Computed values

crystal; system; method; remark; result
Al-substituted m-phase Hf0.5Zr0.5O2 (P21/c) with an Al cation fraction of 12.5% and a compensating O-vacancy fraction of 3.12%; clamped to the polar phase's (001) plane at +2% biaxial strain, in its own lowest orientation, one quasi-random Hf14Zr14Al4O62 cell; r²SCAN+rVV10; not checked against measurements; "minimum pseudocubic lattice parameter 5.070 Å; median of the three pseudocubic lattice parameters 5.096 Å; longest cell edge in the pseudocubic setting 5.333 Å"
dissociation of adsorbed Mo(NH3)F2 into adsorbed Mo(NH3)F and F on Mo/N-terminated β-Mo2N(001); -; harmonic transition-state theory on rev-vdW-DF2; this method missed its lab check on barriers; "log10(k_f/s⁻¹) at 200 °C 4.3; log10(k_f/s⁻¹) at 300 °C 5.7; log10(k_f/s⁻¹) at 400 °C 6.8; common logarithm of the rate constant of the back reaction in s⁻¹ per site, at 300 °C and unit coverages 10.1"
gallium mononitride; defect pair of substitutional B on the Ga site and an interstitial F atom, in its lowest form at each charge; HSE06; not checked against measurements; "P_min (q = 0), lowest principal value of the elastic dipole tensor P_ij (P > 0 for expansion) -9.3 eV; second-largest principal component of the elastic dipole tensor for charge state 0 (positive if the defect expands the lattice) -6.5 eV; elastic dipole tensor, max. principal value (q = 0, > 0 for expansion) 18.4 eV"
gaseous Co(CO); name: carbonylcobalt; ωB97X-D3(BJ); -; "Hirshfeld charge on Co 0.10 e; Hirshfeld partial charge on the carbonyl (CO) ligand -0.10 e; Hirshfeld ρ_s(Co) 1.14; Hirshfeld fragment spin population ρ_spin of the carbonyl ligand -0.14"
In2O3 in the amorphous phase; "O atom (neighbours In at 2.01 Å (which has 5 O), In at 2.06 Å (5 O), In at 2.12 Å (6 O); 2.94 Å from the defect) at an O vacancy (charge +2; the missing O was bonded to 4 In; nearest metals In at 2.5 Å, In at 2.6 Å, In at 2.6 Å, In at 2.8 Å and In at 3.3 Å)"; LAK ΔSCF on r²SCAN geometries; "not checked against measurements; a learned potential made the glass; without the cell's charged background, about 0.2 eV higher per unit of positive charge"; O 1s BE shift vs. mean O BE of the defect-free film 0.14 eV
C3H5NO3²⁻ anion in an aqueous medium; "singlet; ligand, in any protonation state: L-serinate"; ωB97M-V/SMD//B3LYP-D4 with no outer waters; -; "charge of the most negative donor atom in the intrinsic atomic orbital basis -1.05 e; maximum hydrogen IAO charge 0.283 e"
SiCl2F on the Ni/Si-terminated (111) surface of NiSi; -; rev-vdW-DF2; -; "total net Bader charge summed over the adsorbate atoms -0.28 e; adsorption-induced work function shift Δφ for a surface area of 1.16 nm² per adsorbate 0.37 eV; harmonic ν_max of the adsorbate 839 cm^-1"
wurtzite Al0.67Sc0.33N doped with 8.33% B on the cation sites; (0001) film at 0% biaxial strain, one quasi-random Al28Sc16B4N48 cell; PBEsol; not checked against measurements; "a lattice parameter 3.252 Å; c-axis lattice parameter 4.894 Å"